First-principles data

Within CCSD(T)//ωB97X-D3(BJ), gaseous ScI2 (name: scandium diiodide) (remark: not checked against measurements) is found to have a vertical ionization energy of 7.19 eV, an adiabatic ionisation energy of 6.84 eV and an AEA of 1.81 eV.
Within r2SCAN, W substitution for Si at the (110) TB in MnP-type NiSi (substitutional at a Si site 3.3 Å from the GB plane, one solute per 0.68 nm²) (remark: not checked against measurements) is found to have an energy change on moving the solute from a substitutional site in bulk NiSi to the segregation site of -0.51 eV.
A Ga atom (neighbours O at 1.87, 1.88, 1.90, 2.01 and 2.21 Å; nearest metal Ga at 3.08 Å; 4.47 Å from the defect) at an O vacancy (charge +1; the missing O was bonded to 1 In and 2 Ga; nearest metals Ga at 1.8 Å, Ga at 2.0 Å, In at 3.1 Å, Ga at 3.2 Å and Zn at 3.3 Å) in amorphous In-Ga-Zn oxide (In:Ga:Zn = 1:4:1) was studied in LAK on r2SCAN geometries (remark: not checked against measurements; a learned potential made the glass; the isotropic part lacks core polarization; this form is never the stable one in HSE06), where its Fermi contact term of the ⁶⁹Ga nucleus equals 77.6 MHz, its smallest-magnitude principal value of the ⁶⁹Ga hyperfine tensor equals 75.3 MHz, its intermediate-magnitude principal value of the ⁶⁹Ga hyperfine tensor equals 75.9 MHz and its largest-magnitude principal component of the gallium-69 hyperfine interaction equals 81.5 MHz.
Within r2SCAN, interstitial O in non-crystalline In-Zn oxide of metal ratio In:Zn = 2:1 (mean of the values at the individual sites) (remark: a learned potential made the glass; not checked against measurements, and a related check on crystals missed) is found to have an ε(0/2-) − E_v of 0.44 eV.
Ag at an interstitial site in C-type yttrium sesquioxide was studied in HSE06 (remark: a lower state may be missing; the guest may have taken a host atom's site; the carriers may be the host's own; less sure for a partly filled d or f shell; the host's gap may be too narrow; this method missed its lab check), where its ε(+/-) − E_v equals 4.35 eV and its E_c − ε(+/-) equals 1.30 eV.
gaseous RhCl3 (at 10 Pa with 100 Pa N2 as the bath gas) was studied in unimolecular rate theory on PBE0-D3(BJ) (remark: the same calculation in ωB97M-V missed its lab check on main-group rates; the vapour is mostly oligomers, which may decompose faster; faster routes may be missing; the fastest channel needs a change of spin, so may be far slower; a ground state's spin is unsure), where its upper bound on the total one-step unimolecular decomposition rate through monomers, as log10(k/s⁻¹), at 100 °C equals -20.4, its upper bound on the total one-step unimolecular decomposition rate through monomers, as log10(k/s⁻¹), at 200 °C equals -12.3, its upper bound on the total one-step unimolecular decomposition rate through monomers, as log10(k/s⁻¹), at 300 °C equals -7.2, its upper bound on the total one-step unimolecular decomposition rate through monomers, as log10(k/s⁻¹), at 400 °C equals -3.6 and its temperature at which an upper bound on the total one-step unimolecular decomposition rate by way of monomers reaches 0.01 s⁻¹ equals 475 °C.
Within r2SCAN+rVV10, W(CO)6 adsorbate on a clean NiAl(110) substrate (molecularly adsorbed at 1.08 per nm²) (remark: at best metastable, as a reacted form is lower in r2SCAN+rVV10) is found to have a shortest adsorbate–surface O–Al distance of 1.96 angstrom, a shortest adsorbate–surface C–Ni distance of 1.82 angstrom, a largest Δr(W–C) upon adsorption of 0.150 angstrom and a largest Δr(C–O) upon adsorption of 0.101 angstrom.
O vacancy in the vicinity of the a-SiO2/a-HfO2 interface (a-HfO2 side of interface 1, d = 1.2 Å) was studied in HISS (remark: one site in one model; shallow levels aren't counted; a nearby site is lower; a lower state of another sort isn't counted; a lower structure may be missing), where its stable charge state at the VBM of amorphous HfO2 equals 2 e and its equilibrium charge state at E_F = E_C in a-HfO2 equals 0.00 e.
Within r2SCAN+rVV10, the reaction SiCl2(g) + Cl* → SiCl3* (insertion in a surface bond) at a surface Si atom on Cl-covered pseudomorphic Si0.75Ge0.25(001)-2×1 with the in-plane lattice of Si, film strain −1.0% (2.36 nm² slab cell) (remark: one random arrangement of the alloy) is found to have a Si–Si distance for the bond formed in the reaction, in the product of 2.36 angstrom and a Si–Cl distance for the bond formed in the reaction, in the product of 2.02 angstrom.
A Ga atom (bonded to 4 O and 1 H; to 5 O without the defect; 1.71 Å from the defect) at interstitial H (charge -1; as H on metal; nearest metals Ga at 1.7 Å, Ga at 1.7 Å, Ga at 2.8 Å, Ga at 3.1 Å and Zn at 3.3 Å) in amorphous oxide with a metal composition of In:Ga:Zn = 2:1:1 was studied in r2SCAN (remark: not checked against measurements; a learned potential made the glass; usually not the lowest form at this charge; without the cell's charged background, about 0.2 eV higher per unit of positive charge; with the core hole its sign may differ), where its initial-state contribution to the Ga 1s binding energy shift from the average over Ga atoms in the defect-free film equals 0.32 eV and its change in the atom's initial-state Ga 1s binding energy on introducing the defect equals 0.18 eV.
Within PBE0-D3(BJ)/SMD//B3LYP-D4, Ti silicate Ti-O bond cleavage by HF (Ti(OH)3-OSi(OH)3 cluster, water as solvent) (1 M etchant, 3 more waters treated explicitly, bond from the metal to the incoming group forms first) (remark: this method missed its lab check; includes the metal's uptake of water; the metal may hold too few waters; forms with a further bridge, which can be much lower, were left out) is found to have a relative Gibbs energy of the pre-reactive complex (25 °C, separated reactants as zero) of 3.9 kJ/mol, a G_rel of the Ti–F bond-forming, H-transfer transition state TS1 (25 °C, zero at separated reactants) of 12.7 kJ/mol, a G_rel of the 1st intermediate (intact bond, new metal-bound group other than H2O, T = 25 °C, referenced to separated reactants) of -28.6 kJ/mol, a TS2 free energy referenced to the free reactants (H-transfer step, T = 25 °C) of 3.9 kJ/mol, a ΔG of the second intermediate vs. separated reactants (bond intact, new ligand other than H2O on the metal, 25 °C) of 1.6 kJ/mol and a TS3 free energy vs. free reactants (Ti-O bond rupture, 25 °C) of 4.0 kJ/mol.
Within LDA, wurtzite AlN co-doped with Ca (8.33% of cation sites) and Hf (8.33% of cation sites) ((0001) film, +1% biaxial strain, one Al40Ca4Hf4N48 SQS) (remark: the same calculation in HSE06 missed its lab check) is found to have a calculated VBM–CBM gap (counting any defect levels) of 2.48 eV.
the clean α-Al2O3(0001) surface with an adsorbed Mo_4 cluster (unreacted with the surface) was studied in HSE06+D3(BJ)//r2SCAN+rVV10 (remark: the same calculation in r2SCAN+rVV10 missed its lab check; the program warned about an electronic state; the flat form isn't level), where its energy of the heaped or upright form less the flat-lying form equals 0.20 eV.
Within optB88-vdW//r2SCAN+rVV10, the reaction Hf(OtBu)4 → Hf(OtBu)3* + OtBu* (Hf(OtBu)4 = tetrakis(tert-butoxo)hafnium) at a full inhibitor layer of butylphosphonic acid (bound by BuPO3H2 → PC4H10O3* + ½ H2; 5.4 per nm²) on bare Cu(111) (1.48 nm² cell) (remark: not checked against measurements; a structure isn't fully relaxed; a surface atom is drawn up, over an unknown barrier; from a constrained structure, not a true saddle; its electronic state is in doubt) is found to have a ΔE_TS (vs. separated reactants) of 3.15 eV, an activation energy E_a referenced to the adsorbed state of 4.07 eV and an increase in TS energy caused by the inhibitor, relative to the uninhibited surface, each at its best site of 3.91 eV.
A Ca-on-Ga substitution in wurtzite gallium mononitride (space group P63mc) (1×10²⁰ cm⁻³ of defects in the -1 charge state, neglecting phonon-carrier scattering) was studied in r2SCAN + T-matrix and Boltzmann transport (remark: this method missed its lab check on dopants that give free carriers; the defect's scattering is probably a little low), where its phonon thermal conductivity normal to the c-axis at 300 K equals 135 W m⁻¹ K⁻¹ and its lattice contribution to the thermal conductivity in the c direction at 300 K equals 129 W m⁻¹ K⁻¹.
Within HSE06 on r2SCAN geometries, an O atom (bonded to 1 In and 2 Ga; 2.79 Å from the defect) at interstitial H (charge -1; as a hydroxyl; nearest metals Zn at 2.5 Å, In at 2.6 Å, Ga at 2.6 Å, Zn at 2.6 Å and Zn at 2.7 Å) in amorphous oxide with a metal composition of In:Ga:Zn = 2:1:2 (remark: such values missed their lab check; a learned potential made the glass; it may ionize in a larger cell; metals trap two of the electrons, and in HSE06 such forms are almost never as stable as charge +1) is found to have a ¹⁷O C_Q of 5.67 MHz.
Within ωB97M-V//ωB97X-D3(BJ), the removal of one neutral bromine atom from a free, rearranged PbBr3⁺ ion to leave PbBr2⁺ (remark: not checked against measurements) is found to have a ΔE_diss(0 K) of 1.73 eV.
Within rev-vdW-DF2 on r2SCAN+rVV10 geometries, the reaction Si-O + NH3 → Si-NH2 + H-O of one molecule with one Si-O bond in silicon oxycarbide (amorphous, 9 at% C, 0 at% H, model formula Si42C10O64) (avg. over 3 typical bond sites) (remark: barely checked against measurements; the glass is a bond-switching model; probably about 0.2 eV too low, to judge by coupled cluster on molecules; at some sites the attacked bond doesn't fully break) is found to have a transition-state energy relative to the gas-phase molecule and pristine glass of 1.55 eV.
monoclinic (P21/c) HfO2 with Ba on 6.25% of the cation sites and compensating vacancies on 3.12% of the O sites (stress-free, one quasi-random Hf30Ba2O62 cell) was studied in r2SCAN+rVV10, where its cell angle beta equals 97.6 ° and its volume per cation equals 35.11 Å^3.
The ligand transfer F* + AlCl3 → Cl* + AlFCl2, which hands Cl to a top Zr atom (originally bonded to 5 F and 3 O) on fluorinated monoclinic ZrO2(-111), with 18.0 F per nm² (1.33 nm² cell) was studied in transition-state theory on ωB97M-V//r2SCAN+rVV10 (remark: r2SCAN+rVV10 missed its lab check on barriers; a higher saddle may lie on the way; the products lie above the transition state; the starting site has a lower form; the surface is metastable, as it has a lower form), where its log10 of the kinetic constant in s⁻¹ for the adsorbed molecule passing over the barrier at 150 °C equals 3.9, its log10 of the kinetic constant in s⁻¹ for the adsorbed molecule passing over the barrier at 250 °C equals 5.5 and its log10 of the kinetic constant in s⁻¹ for the adsorbed molecule passing over the barrier at 350 °C equals 6.6.
CF2/monolayer MoS2, freestanding (molecularly adsorbed at 0.72 per nm²) was studied in rev-vdW-DF2//r2SCAN+rVV10 (remark: not checked against measurements), where its binding energy to the surface (negative if bound) equals -0.16 eV.
Within rev-vdW-DF2//r2SCAN+rVV10, the reaction BuSH → SBu* + H* (by S-H scission, on the surface's metal atoms; BuSH = butanethiol) on Ru(0001) with O adatoms occupying 25% of the hcp hollow sites in a (2×2) array (lateral cell area: 1.01 nm²) (remark: r2SCAN+rVV10 missed its lab check on barriers) is found to have an activation energy E_a referenced to the adsorbed state of 0.57 eV and a ΔE_TS (vs. separated reactants) of -1.10 eV.
Within r2SCAN, InAs (F-43m) at a substitutional Sn doping level of 6.6×10²⁰ cm⁻³ (In-site dopant fraction x = 3.7%) (without spin-orbit coupling, r2SCAN+rVV10 cell size and shape kept as before doping, periodically spaced neutral dopants) (remark: not checked against measurements) is found to have a no. of mobile electrons per dopant atom of 1.
gaseous WF4Cl2 (name: dichlorotetrafluorotungsten) was studied in ωB97M-V//ωB97X-D3(BJ), where its energy of the optimised cation relative to the vertically ionised molecule equals -1.37 eV and its energy of the optimised anion relative to the vertically formed anion equals -0.33 eV.
Within collision theory for hard spheres 5 Å across, the gas-phase abstraction NbCl5 + SiCl3 → NbCl4 + SiCl4 (remark: not checked against measurements; no saddle was found, and the real rate may be far lower) is found to have a log10 rate constant (upper bound, cm3 molecule-1 s-1, 100 °C, high-P limit) of -9.6, a log10 rate constant (upper bound, cm3 molecule-1 s-1, 200 °C, high-P limit) of -9.6, a log10 rate constant (upper bound, cm3 molecule-1 s-1, 300 °C, high-P limit) of -9.5 and a log10 rate constant (upper bound, cm3 molecule-1 s-1, 400 °C, high-P limit) of -9.5.
Within optB86b-vdW, a parallel WS2 bilayer at 50% of the in-plane displacement from AbA BcB to AbA CaC (4 GPa pressure applied perpendicular to the layers, first letter is the lowest site, anion sites in capitals) (remark: not checked against measurements; sensitive to the choice of valence shells) is found to have a stacking energy (enthalpy) relative to AbA BcB of 37.15 meV per unit cell and an interlayer separation measured between the facing planes of atoms of 2.839 angstrom.
a freestanding (010)-oriented HfO2 thin film 6 cation layers thick, cut from the ferroelectric orthorhombic Pca2_1 phase (polar direction c, 3 O → 2 N exchanges at a density of 1 per 26 Å² on each side) was studied in r2SCAN+rVV10 (remark: not checked against measurements), where its mean metal–ligand bond distance ⟨d⟩ in metal layer 1 numbered from the surface and averaged over the two faces equals 2.070 angstrom, its mean metal–ligand bond distance ⟨d⟩ in metal layer 2 numbered from the surface and averaged over the two faces equals 2.113 angstrom and its mean metal–ligand bond distance ⟨d⟩ in metal layer 3 numbered from the surface and averaged over the two faces equals 2.133 angstrom.
Within HSE06 on r2SCAN geometries, an O atom (bonded to 1 In and 3 Zn; 2.68 Å from the defect) at interstitial H (charge +1; as a hydroxyl; nearest metals Zn at 2.4 Å, Zn at 2.5 Å, Zn at 2.6 Å, Zn at 2.6 Å and Zn at 2.7 Å) in amorphous oxide of In and Zn in the atomic ratio 1:5 (remark: such values missed their lab check; a learned potential made the glass; includes a lasting rearrangement of the glass) is found to have a ¹⁷O C_Q of 4.47 MHz.
Within HISS, interstitial H near the a-SiO2/a-InGaZnO4 interface (on the a-InGaZnO4 side, 0.9 Å from interface 1, bonds: 1 O at charge +1, 2 Ga at charge -1) (remark: one site in one model; shallow levels aren't counted) is found to have a thermodynamically stable charge state for all Fermi levels in the gap of amorphous InGaZnO4 of 1 e.
Within r2SCAN + a Boltzmann size-effect model, LiCu2Ge (space group Fm-3m) ((001) single crystal, in-plane transport perpendicular to [110], fully diffuse surface scattering (p = 0)) (remark: not checked against measurements; its bulk resistivity comes from a calculation that missed its lab check) is found to have a resistivity at 295 K for a film thickness of 5 nm of 17.3 uOhm cm, a resistivity at 295 K for a film thickness of 10 nm of 12.7 uOhm cm and a resistivity at 295 K for a film thickness of 20 nm of 9.92 uOhm cm.
Within LDA + Kubo-Greenwood on PBEsol geometries, a-OsAl (melt-quenched, frozen ions) (remark: the same calculation in r2SCAN missed its lab check on glasses; a learned potential made the glass) is found to have a residual (temperature-independent) part of the resistivity of 221 uOhm cm.
SnO2 (P42/mnm) with Ge on 3.12% of the Sn sites (8.6×10²⁰ cm⁻³) (periodic array of neutral dopants, at the undoped r2SCAN lattice, no spin-orbit coupling) was studied in LAK on r2SCAN geometries (remark: not checked against measurements), where its number of free carriers per dopant atom in the host bands equals 0.00.